Calculated properties

formula  symmetry  system  theory  remark  result
hydroxylated monoclinic HfO2(-111) surface (2.3 terminal OH/nm², 2.3 bridging OH/nm²)  -  C atom (bonded to N and 3 C) of intact adsorbed tBuNH2, adsorbed at a surface density of 0.76 × 10¹⁴ per cm²  r2SCAN ΔSCF on r2SCAN+rVV10 geometries  its lab check passed, but had no case like this  EB(C 1s) (adsorbate-free surface E_vac = 0, calibrated to one experimental line) 291.27 eV
SiGe etching by aqueous HF2⁻ plus NH4⁺ (cluster GeH3-SiH3, Ge-Si bond broken)  -  3 extra explicit H2O, [preassociated etchant] = 1 M, direct route, no adduct  ωB97M-V/SMD//B3LYP-D4  this method missed its lab check  ΔG of the reactant complex vs. separated reactants (25 °C) 32.0 kJ/mol; ΔG(separated reactants → TS, 25 °C) for concerted Ge–F formation, Ge–Si cleavage and H transfer 161.5 kJ/mol; relative free energy of the product complex (PC) at 25 °C, with the sum of the isolated reactants set to zero 12.5 kJ/mol
an O vacancy near the interface of amorphous SiO2 on amorphous InGaZnO4 (model 2)  -  1.8 Å into the amorphous SiO2 from interface 1, total charge 0, reaction: among the atoms of Si-Si + NH3, a step that breaks Si-H and N-H and forms Si-H and N-H  r2SCAN+rVV10  one path at one site in one model; only one step of a longer route, starting from an intermediate; not checked against measurements  initial-state energy on the reaction path, measured from the bare neutral site and isolated NH3 -2.54 eV; relative energy of the final state (zero: separated neutral site and NH3 gas molecule) -2.54 eV
wurtzite GaN  P63mc  Pt on Ga's site, charge +1, spin 1, about Cs symmetry, nucleus: Ga with 4 N at 1.93 to 1.99 Å, 3.24 Å from the atom with the most spin, mean of 2 alike  HSE06 hybrid DFT  the ground state is unsure; the isotropic part lacks core polarization  ⁶⁹Ga isotropic hyperfine coupling 11.8 MHz; axial hyperfine coupling constant b of ⁶⁹Ga (with A∥ = a + 2b) 1.95 MHz
gas-phase dissociative ionization e⁻ + Te(tBu)Cl → TeCl⁺ + tBu + 2 e⁻  -  -  B2GP-PLYP-D3(BJ)//ωB97X-D3(BJ)  not checked against measurements  thermodynamic energy threshold E_thr at 0 K 10.91 eV
In-Ga-O in the amorphous phase (In:Ga at. ratio 1:1)  -  O atom (bonded to 1 In and 2 Ga; 3.41 Å from the defect) at interstitial H (charge -1; as a hydroxyl; nearest metals Ga at 2.3 Å, Ga at 2.6 Å, In at 2.6 Å, Ga at 2.7 Å and In at 2.7 Å)  r2SCAN meta-GGA  such values missed their lab check; a learned potential made the glass; metals trap two of the electrons, and in HSE06 such forms are almost never as stable as charge +1; includes a lasting rearrangement of the glass  ¹⁷O QCC (C_Q) 5.81 MHz; quadrupolar asymmetry parameter ηQ 0.35
CTa2  P-3m1, no. 164  Sb diffusing interstitially  optB86b-vdW on r2SCAN geometries  not checked against measurements  migration barrier within the (001) plane 3.22 eV; Em (3D), upper bound 4.05 eV; solution energy at the highest saddle point, relative to bulk Sb 11.32 eV; E_int − E_min, with E_int for the true interstitial and E_min for the lowest-energy form, on a host site 1.10 eV; migration barrier for purely interstitial diffusion, without occupying a host lattice site 2.12 eV
amorphous Si2N2O with 1.7 NH2, 3.4 OH and 3.4 NH per nm²  -  etch step (*NH)2(*O)SiF + HF(g) → (*NH)(*O)SiF2 + *NH2 (HF breaking the Si-N back bond, with a neighbouring group of the surface as the proton's relay), at a site where one Si atom starts bonded to F at 1.59, O at 1.64, N at 1.69, N at 1.71 Å, 1.18 nm² cell  rev-vdW-DF2//r2SCAN+rVV10  not checked against measurements; one patch of a glass that a learned potential made; one site of one small amorphous model; the surface is metastable, as it has a lower form  binding energy of the reactant on the surface before reaction (negative if bound) -0.91 eV